First-principles data

crystal & space group & system & functional & calculated lowest direct bandgap [eV] \\
\hline
BaN₂Ti & I4̄2d, #122 & P = 20 GPa & DD-r2SCANH & 3.102 \\